r²SCAN gives Mg4Au3Ge (P4/mmm) an interband ε2 (0.5 eV) of 82, an interband ε2 (0.75 eV) of 64, an interband ε2 (1 eV) of 33, an interband ε2 (1.25 eV) of 29, an interband ε2 (1.5 eV) of 21 and an interband ε2 (2 eV) of 9.1. r²SCAN predicts that hexagonal Mg3PdAu2Ga3 (P-62m) has an interband ε2 (0.5 eV) of 75, an interband ε2 (0.75 eV) of 39, an interband ε2 (1 eV) of 55, an interband ε2 (1.25 eV) of 38, an interband ε2 (1.5 eV) of 27 and an interband ε2 (2 eV) of 14. r²SCAN gives tetragonal Ag3ZnGa12 (P4/mmm) an interband ε2 (3 eV) of 6.7 and an interband ε2 (5 eV) of 2.1. r2SCAN+rVV10 predicts that Y3Te2S (P-3m1) has an interband ε2 (0.5 eV) of 50, an interband ε2 (0.75 eV) of 33, an interband ε2 (1 eV) of 19, an interband ε2 (1.25 eV) of 11, an interband ε2 (1.5 eV) of 7.3 and an interband ε2 (2 eV) of 4.4. r²SCAN predicts that monoclinic ordered CaTa0.5Nb0.5N2 (P2/m) has an interband ε2 (0.5 eV) of 5.6, an interband ε2 (0.75 eV) of 3.7, an interband ε2 (1 eV) of 2.7, an interband ε2 (1.25 eV) of 1.7, an interband ε2 (1.5 eV) of 1.7 and an interband ε2 (2 eV) of 1.4. r²SCAN predicts that LaMgIrZn2 (Imm2) has an interband ε2 (0.5 eV) of 83, an interband ε2 (0.75 eV) of 77, an interband ε2 (1 eV) of 44, an interband ε2 (1.25 eV) of 29, an interband ε2 (1.5 eV) of 24 and an interband ε2 (2 eV) of 15. r2SCAN+U gives cubic Sr4Nb3MoO12 (Im-3m) an interband ε2 (0.5 eV) of 1.5, an interband ε2 (0.75 eV) of 13, an interband ε2 (1 eV) of 5.6, an interband ε2 (1.25 eV) of 2.0, an interband ε2 (1.5 eV) of 0.94 and an interband ε2 (2 eV) of 0.17. r²SCAN gives hexagonal GdMgPd (P-62m) an interband ε2 (0.5 eV) of 85, an interband ε2 (0.75 eV) of 57, an interband ε2 (1 eV) of 35, an interband ε2 (1.25 eV) of 26, an interband ε2 (1.5 eV) of 22 and an interband ε2 (2 eV) of 14. r²SCAN gives tetragonal Ba2CuIn4Ga3 (P-4m2) an interband ε2 (0.5 eV) of 71, an interband ε2 (0.75 eV) of 33, an interband ε2 (1 eV) of 22, an interband ε2 (1.25 eV) of 20, an interband ε2 (1.5 eV) of 23 and an interband ε2 (2 eV) of 23. r²SCAN gives cubic Ti3ZnC (Pm-3m) an interband ε2 (0.5 eV) of 0.86, an interband ε2 (0.75 eV) of 4.9, an interband ε2 (1 eV) of 12, an interband ε2 (1.25 eV) of 23, an interband ε2 (1.5 eV) of 19 and an interband ε2 (2 eV) of 24. r²SCAN predicts that tetragonal AuGe5Se4 (I4/mmm) has an interband ε2 (0.5 eV) of 23, an interband ε2 (0.75 eV) of 35, an interband ε2 (1 eV) of 41, an interband ε2 (1.25 eV) of 54, an interband ε2 (1.5 eV) of 50 and an interband ε2 (2 eV) of 48. r²SCAN predicts that monoclinic Y4Ni2Ga5 (P2/m) has an interband ε2 (0.5 eV) of 85, an interband ε2 (0.75 eV) of 52, an interband ε2 (1 eV) of 36, an interband ε2 (1.25 eV) of 28, an interband ε2 (1.5 eV) of 23 and an interband ε2 (2 eV) of 14. r²SCAN gives monoclinic Zr3InN (C2/m) an interband ε2 (3 eV) of 15 and an interband ε2 (5 eV) of 8.7. r²SCAN gives NbMo3 (P4/mmm) an interband ε2 (3 eV) of 19 and an interband ε2 (5 eV) of 20. r²SCAN predicts that orthorhombic BaCuMg2S4 (Cmcm) has an interband ε2 (0.5 eV) of 18, an interband ε2 (0.75 eV) of 2.4, an interband ε2 (1 eV) of 3.4, an interband ε2 (1.25 eV) of 1.6, an interband ε2 (1.5 eV) of 1.1 and an interband ε2 (2 eV) of 1.5. r²SCAN predicts that monoclinic Ag5In6 (C2/m) has an interband ε2 (3 eV) of 6.0 and an interband ε2 (5 eV) of 2.5. r²SCAN gives orthorhombic Ca2PtGe2Si (Fmmm) an interband ε2 (0.5 eV) of 37, an interband ε2 (0.75 eV) of 30, an interband ε2 (1 eV) of 17, an interband ε2 (1.25 eV) of 8.6, an interband ε2 (1.5 eV) of 7.9 and an interband ε2 (2 eV) of 12. r²SCAN predicts that tetragonal YbGa2Al2 (I4/mmm) has an interband ε2 (0.5 eV) of 79, an interband ε2 (0.75 eV) of 60, an interband ε2 (1 eV) of 35, an interband ε2 (1.25 eV) of 20, an interband ε2 (1.5 eV) of 18 and an interband ε2 (2 eV) of 24. r²SCAN gives monoclinic Sc2Ru4Ga3 (C2/m) an interband ε2 (0.5 eV) of 50, an interband ε2 (0.75 eV) of 38, an interband ε2 (1 eV) of 31, an interband ε2 (1.25 eV) of 32, an interband ε2 (1.5 eV) of 31 and an interband ε2 (2 eV) of 19. r²SCAN predicts that cubic MgHfPdIn (F-43m) has an interband ε2 (0.5 eV) of 21, an interband ε2 (0.75 eV) of 33, an interband ε2 (1 eV) of 39, an interband ε2 (1.25 eV) of 23, an interband ε2 (1.5 eV) of 16 and an interband ε2 (2 eV) of 10. r²SCAN predicts that tetragonal Y2ScAg3 (P4/mmm) has an interband ε2 (3 eV) of 6.7 and an interband ε2 (5 eV) of 5.2. r²SCAN gives CaPd7Sb2 (I4/mmm) an interband ε2 (3 eV) of 10 and an interband ε2 (5 eV) of 5.6. r²SCAN gives tetragonal Zr5Rh4Pd (P4/mmm) an interband ε2 (0.5 eV) of 92, an interband ε2 (0.75 eV) of 43, an interband ε2 (1 eV) of 27, an interband ε2 (1.25 eV) of 19, an interband ε2 (1.5 eV) of 13 and an interband ε2 (2 eV) of 8.2. r2SCAN+rVV10 predicts that orthorhombic ScTe2 (Cmcm) has an interband ε2 (3 eV) of 10 and an interband ε2 (5 eV) of 6.4. r²SCAN predicts that CaRhIn (Pnma) has an interband ε2 (3 eV) of 9.5 and an interband ε2 (5 eV) of 3.9. r²SCAN predicts that rhombohedral La2YMg9 (R-3m) has an interband ε2 (0.5 eV) of 98, an interband ε2 (0.75 eV) of 55, an interband ε2 (1 eV) of 36, an interband ε2 (1.25 eV) of 25, an interband ε2 (1.5 eV) of 22 and an interband ε2 (2 eV) of 18. r²SCAN gives Ti2NbC (R-3m) an interband ε2 (3 eV) of 20 and an interband ε2 (5 eV) of 10. r²SCAN predicts that γ-brass Au5Zn8 has an interband ε2 (0.5 eV) of 24, an interband ε2 (0.75 eV) of 23, an interband ε2 (1 eV) of 40, an interband ε2 (1.25 eV) of 54, an interband ε2 (1.5 eV) of 56 and an interband ε2 (2 eV) of 33. r²SCAN gives hexagonal Ti3Rh2Au3 (P-62m) an interband ε2 (0.5 eV) of 65, an interband ε2 (0.75 eV) of 51, an interband ε2 (1 eV) of 45, an interband ε2 (1.25 eV) of 34, an interband ε2 (1.5 eV) of 38 and an interband ε2 (2 eV) of 21. r²SCAN predicts that tetragonal Ru2MoGe (P4/mmm) has an interband ε2 (3 eV) of 27 and an interband ε2 (5 eV) of 9.9. r²SCAN gives orthorhombic BiSc2TeO8 (Cmmm) an interband ε2 (0.5 eV) of 0.00, an interband ε2 (0.75 eV) of 0.00, an interband ε2 (1 eV) of 0.00, an interband ε2 (1.25 eV) of 0.00, an interband ε2 (1.5 eV) of 0.08 and an interband ε2 (2 eV) of 0.59. r²SCAN gives tetragonal Zr4CuZn (I422) an interband ε2 (3 eV) of 14 and an interband ε2 (5 eV) of 7.5.